Calculated properties

r2SCAN predicts that TiInTlKCl<sub>6</sub> (space group R3, #146) ((11-20) biaxial strain, ε = +2%) has a mean atomic volume of 29.9 Å³/atom.
r2SCAN gives BiSn<sub>2</sub>Ag (space group P2<sub>1</sub>/m, #11) (remark: doubtful: it includes the strain energy of another functional's geometry) an E<sub>f</sub> of 0.17 eV/atom.
PBEsol gives InGe<sub>2</sub>Te<sub>3</sub> (space group Immm, #71) a minimum optical phonon frequency ω<sub>min</sub> at the Γ point (imaginary modes negative) of -29.19 cm⁻¹.
PBEsol gives Sn<sub>2</sub>CoFe<sub>4</sub> (space group R-3m, #166) a N(E) within ~0.2 eV of E<sub>F</sub> of 0.667 states/eV per atom, a spin polarisation of the electronic states near the Fermi level of -14.08 % and a largest on-site spin moment of 2.450 μ_B.